DFT results

Q: What does r²SCAN give for YRu2GeSi (space group I4mm, no. 107) (+3% equibiaxial strain in (001), other strain components zero) (remark: doubtful: the average over energy may be far from the value at the Fermi level itself, and can even change the other way)?
A: The D(E) averaged from about 0.2 eV below to about 0.2 eV above EF is 0.433 states/eV per atom.

Q: What does vdW-DF-cx give for the rubidium scandium oxide RbScO2 (space group P4/nmm, no. 129)?
A: The lowest optical phonon frequency at Γ (imaginary shown as negative) is 79.96 cm-1.

Q: What does HISS give for the niobium titanium indium boride NbTi2InB (space group P4/mmm, no. 123)?
A: The lowest optical phonon frequency at Γ (imaginary shown as negative) is 136.4 cm-1.

Q: What does GGA-PBEsol give for Be2SnSiP4 (space group I-4, no. 82) (+1% (001) biaxial strain) (remark: doubtful)?
A: The static dielectric constant is 12.3.

Q: What does HSE give for LaPdSi (space group P-6m2) (+1.2% uniaxial strain along [1-100])?
A: The lowest optical phonon frequency at Γ (imaginary shown as negative) is 100.7 cm-1.

Q: What does EV93 give for the magnesium lead zinc selenide MgPb2ZnSe4 (space group P-42m, no. 111)?
A: The average electron effective mass is 0.32 m₀.

Task: estimate the PBEsol on HSE06 bands + spin-orbit coupling result for YKSTe (space group R3m, no. 160).
Answer: one-third of the trace of the electron mobility tensor at room temperature 20.65 cm²/Vs, in-plane (basal) electron mobility at room temperature 26.36 cm²/Vs, c-axis electron mobility at room temperature 9.234 cm²/Vs, hole mobility at room temperature averaged over x, y and z 26.18 cm²/Vs, μh (⊥ c, 300 K) 38.89 cm²/Vs and mobility of holes in the c direction at room temperature 0.780 cm²/Vs

Task: estimate the LAK result for the Ir-Rh-Zn-Al compound IrRhZnAl (space group F-43m, no. 216) (remark: doubtful: it includes the strain energy of another functional's geometry).
Answer: E_form -0.77 eV per atom